DFT results

## elementary step BF(ads) + H(ads) → HF(ads) + B(ads) on Ir(111)
optB88-vdW//rev-vdW-DF2 results
remark: the same calculation in rev-vdW-DF2 missed its lab check; the saddle is only one stage's, and another may be higher; DFT didn't follow the whole path
activation barrier from the separately adsorbed reactants: 2.30 eV